Calculated properties

Formula & Symmetry & Case & Theory & Remark & Calculated band-gap energy [eV] & lab value \\
\hline
NbSn$_{2}$Te$_{2}$ & I4/mmm & - & DFT (LDA) & - & 0.00 & - \\
Ga2S2Se & Cc & -2% biaxial strain in the (001) plane & DFT-HSE06 & - & 2.78 & - \\
Zn$_{2}$MgSeTe$_{2}$ & Imm2 & - & DD-RSH-CAM & - & 2.94 & - \\
Zn$_{4}$TeS$_{3}$ & Pm & - & DD-r2SCANH & doubtful: the cells may differ in a second way, such as a distortion that only some of them made, so their differences needn't come from the stated change & 2.50 & - \\
ZnSrSi & P6$_{3}$/mmc & - & SCAN & - & 0.00 & - \\
C15 Cr$_{2}$Ta & - & +2% uniaxial strain along [111] & MN12-SX & - & 0.00 & - \\
In2PbBr2I2 & C2/m & +2.4% biaxial strain in the (100) plane & M05 & - & 2.88 & - \\
Al$_{3}$Ni$_{8}$B & P422 & - & MS1 & - & 0.00 & - \\
silicon carbide & Pnnm & - & DFT-HSE06 & - & 1.16 & SiC (4H, P63mc): band gap = 3.26 eV (300 K) \\
gallium(III) nitride & Cmc2$_{1}$ & - & SCAN0 & - & 4.04 & GaN (wurtzite, P63mc): band gap = 3.42 eV \\
GaCoRuTi & F$\bar{4}$3m & at 4 GPa & DFT-PBEsol & - & 0.00 & - \\
Ga$_{5}$In$_{3}$Se$_{5}$S$_{3}$ & P3m1 & - & B1WC & - & 1.60 & - \\
Ru$_{3}$WN$_{4}$ & P3m1 & on the lattice of WMo3N4 & MS0 & - & 0.00 & - \\
BiLaO$_{2}$Te & I4mm & - & DFT-HSE06 & - & 1.39 & - \\
GaAuTi & F$\bar{4}$3m & - & PBEsol+DMFT & - & 0.58 & - \\
BiAlRbH & P3m1 & - & DFT-HSE06 & - & 1.23 & - \\
Ga2GeSe & I-42d & - & DFT-HSE06 & - & 1.10 & - \\
ordered Rb1.5K0.5S & No. 115 & - & WC & - & 2.18 & - \\
In$_{2}$B$_{2}$As$_{3}$Sb & Cm & - & DFT-HSE06 & - & 0.00 & - \\
Ga$_{5}$P$_{2}$As$_{2}$Sb & R3m & - & DFT (LDA) & - & 0.00 & - \\
As$_{4}$Se$_{3}$Te$_{3}$ & Cm & - & HSE06+D3 & - & 0.75 & As2Se1.5Te1.5 (alloy, amorphous): optical gap = 0.94 eV (optical absorption edge) \\
tungsten carbide & Cmcm & - & DFT-PBEsol & - & 0.00 & WC (P-6m2): band gap = 0 eV (a metal, no gap) \\
GaIn$_{5}$S$_{8}$ & I$\bar{4}$ & -1% uniaxial strain along [110] & v2-sregTM & - & 0.00 & - \\
NiCaSi$_{2}$ & R3m & - & DFT-HSE06 & - & 0.00 & - \\